Computed values

2H-SZn, +0.5% [0001] uniaxial strain
functional: PBEsol
mean strain normal to the load axis: -0.120 %

CaCN2 (R-3m), +3% uniaxial strain along [0001]
functional: PBEsol
mean strain normal to the load axis: -1.136 %

beta-cristobalite O2Si (I-42d), +1% [001] uniaxial strain
functional: PBEsol
mean strain normal to the load axis: -0.325 %

rhombohedral AlN2Sc (R3m), +1.6% [1-100] uniaxial strain
functional: PBEsol
mean strain normal to the load axis: -0.449 %